Simulation summary

[ωB97M-V//ωB97X-D3(BJ)] gaseous SiMe2(OSiMe3)2, name: octamethyltrisiloxane: root-mean-square (RMS) radius of the orbital from which the electron is removed in vertical ionization = 2.5 angstrom
[ωB97M-V//ωB97X-D3(BJ)] gaseous Si(iPr)F2, name: difluoro(isopropyl)silicon: root-mean-square (RMS) radius of the orbital from which the electron is removed in vertical ionization = 1.7 angstrom
[ωB97M-V//ωB97X-D3(BJ)] gaseous PMe2(NCO), name: (isocyanato)dimethylphosphine: root-mean-square (RMS) radius of the orbital from which the electron is removed in vertical ionization = 1.9 angstrom
[ωB97M-V//ωB97X-D3(BJ)] gaseous BMe(OEt), name: ethoxo(methyl)boron: root-mean-square (RMS) radius of the orbital from which the electron is removed in vertical ionization = 1.5 angstrom
[ωB97M-V//ωB97X-D3(BJ)] gaseous Ga(CF3)2, name: bis(trifluoromethyl)gallium: root-mean-square (RMS) radius of the orbital from which the electron is removed in vertical ionization = 1.8 angstrom
[ωB97M-V//ωB97X-D3(BJ)] gaseous Si(NEtMe)(OMe)2, name: (ethylmethylamido)dimethoxosilicon: root-mean-square (RMS) radius of the orbital from which the electron is removed in vertical ionization = 1.8 angstrom
[ωB97M-V//ωB97X-D3(BJ)] gaseous Ru(CO)3(tBu-dad), name: tricarbonyl(1,4-di-tert-butyl-1,4-diazabutadiene)ruthenium: root-mean-square (RMS) radius of the orbital from which the electron is removed in vertical ionization = 2.0 angstrom
[ωB97M-V//ωB97X-D3(BJ)] gaseous CFClBr, name: bromochlorofluoromethyl radical: root-mean-square (RMS) radius of the orbital from which the electron is removed in vertical ionization = 1.6 angstrom
[ωB97M-V//ωB97X-D3(BJ)] gaseous TiCl4(PMe3), name: tetrachloro(trimethylphosphine)titanium: root-mean-square (RMS) radius of the orbital from which the electron is removed in vertical ionization = 2.4 angstrom
[ωB97M-V//ωB97X-D3(BJ)] gaseous SnMe2(OH), name: hydroxodimethyltin: root-mean-square (RMS) radius of the orbital from which the electron is removed in vertical ionization = 1.9 angstrom